revPBE predicts that the (001) surface of Fe2SbAsS2 in P-1 (10.8 Å film) (remark: doubtful: it includes the strain energy of another functional's geometry) has a surface energy of 0.84 J/m2.
vdW-DF-cx gives the (010) facet of Pt₃Sc₂Si₂ in Pbam (4.4 Å thin film) (remark: doubtful: it includes the strain energy of another functional's geometry) a surface energy of 2.12 J/m2.
PET-OMAD-S (machine-learned potential) predicts that the (110) facet of NbTiSi₄ in F222 (8.3 Å thin film) has a surface energy of 2.53 J/m2.
PET-OMAD-S (machine-learned potential) predicts that the (101̄0) facet of CrNbGe in P6̄2m (5.8 Å thin film) has a surface energy of 2.62 J/m2.
WC predicts that the (112̄0) facet of Cd₄MgSe₃Te₂ in R3m (4.4 Å thin film) (remark: doubtful: it includes the strain energy of another functional's geometry) has a surface energy of 0.30 J/m2.
GGA-PBEsol gives the (110) surface of B2 CoFe in Pm-3m (8.0 Å film) a surface energy of 2.66 J/m2.
WC predicts that the (110) facet of PbAg in Pm3̄m (7.8 Å thin film) (remark: doubtful: it includes the strain energy of another functional's geometry) has a surface energy of 0.57 J/m2.
PET-MAD-S 1.6 (machine-learned potential) gives the (112̄0) facet of CuAl in P6̄m2 (4.1 Å thin film) a surface energy of 1.49 J/m2.
GGA-PBEsol predicts that the (001) facet of rock-salt ScSb (11.5 Å thin film) (remark: doubtful: it includes the strain energy of another functional's geometry) has a surface energy of 0.63 J/m2.
r²SCAN+D4 gives the (311) facet of Mg in Fm3̄m (5.4 Å thin film) a surface energy of 0.81 J/m2. In the lab, Mg (P63/mmc) shows a mean surface energy of 0.79 J/m².
PET-MAD-S 1.6 (machine-learned potential) predicts that the (100) facet of Rh₂ThSi₂ in I4/mmm (6.1 Å thin film) has a surface energy of 1.99 J/m2.
GGA-PBEsol gives the (101̄0) facet of Ti₃CN₂ in P3̄m1 (5.2 Å thin film) a surface energy of 3.40 J/m2.